* AgRh2Ir3Sb4Te2Se6 (P-3): DFT-LDA B<sub>0</sub> 132 GPa